DFT results

Formula, Symmetry, Theory, Theoretical electronic band gap [eV]
KNaLi₂Te₂, "Pmma, no. 51", hybrid DFT (HSE06), 2.82